Computed values

| Formula | Case | Method | Remark | Calculated mean energy of the Sn s in-gap level relative to the valence band maximum [eV] | Calculated lowest energy of the Sn-derived s level in the gap, relative to the valence band maximum [eV] | Calculated E$_{top}$ − E$_{VBM}$ of the Sn s in-gap band [eV] | Sn s defect-level occupancy in the gap [%] | Sn-projected weight of the Sn s-derived gap state [%] |
|---|---|---|---|---|---|---|---|---|
| MgZnO$_{2}$ (Pmc21) with 6.25% of the Mg sites occupied by Sn (1.3×10²¹ cm⁻³) | ordered alloy, neutral dopants in a periodic supercell, undoped r2SCAN lattice parameters, without SOC | HSE06 on r2SCAN geometries | not checked against measurements | 1.98 | 1.96 | 2.02 | 100 | 34 |